clean Mo(110), reaction C2H5S* → C2H5* + S* at a full inhibitor layer of diethyl disulfide (bound by Et2S2 → 2 C2H5S*; 2.6 per nm²), 1.54 nm² of surface per supercell; transition-state theory on rev-vdW-DF2//r2SCAN+rVV10 (remark: r2SCAN+rVV10 missed its lab check on layers' densities and losses; the products may lie far above their lowest places; with estimated vibrations); log10 of the backward rate constant (s⁻¹) at 250 °C: 2.7
clean Co(0001), reaction Ru(EtCp)(NC4H4) → C11H12NRu* + H* (by C-H scission; Ru(EtCp)(NC4H4) = (ethylcyclopentadienyl)(pyrrolyl)ruthenium), 0.84 nm² supercell, gas pressure 10 Pa; transition-state theory on r2SCAN+rVV10 (remark: this method missed its lab check on sticking probabilities; a higher saddle may lie on the way; crowded by its periodic images); log10 of the backward rate constant (s⁻¹) at 250 °C: 7.5
amorphous Si3N4 with 4.3 NH2 and 4.3 NH per nm², reaction N-H* + Mn(iPr-amd)2 → N-Mn(iPr-amd)* + HiPr-amd (Mn(iPr-amd)2 = bis(N,N'-diisopropylacetamidinato)manganese), 2.33 nm² cell, gas at 10 Pa; transition-state theory on optB88-vdW//r2SCAN+rVV10 (remark: r2SCAN+rVV10 missed its lab check on sticking probabilities; a higher saddle may lie on the way; its edge-sharing tetrahedra may be unusually reactive; one patch of a glass that a learned potential made; the slab has a lower form); log10 of the backward rate constant (s⁻¹) at 250 °C: 11.6; log10 of the reactive sticking probability at 250 °C: -1.2
amorphous SiO2 with 4.1 OH per nm², reaction O-H* + Cu(hfac)2 → O-Cu(hfac)* + Hhfac (Cu(hfac)2 = bis(hexafluoroacetylacetonato)copper) at a full inhibitor layer of (dimethylamino)trimethylsilane (bound by SiMe3(NMe2) + H* → SiC3H9* + C2H7N; 2.8 per nm²), 1.45 nm² cell, gas at 10 Pa; transition-state theory on optB88-vdW//r2SCAN+rVV10 (remark: not checked against measurements; one patch of a glass that a learned potential made; the slab has a lower form; with estimated vibrations); log10 of the backward rate constant (s⁻¹) at 250 °C: 11.4; log10 of the reactive sticking probability at 250 °C: -16.4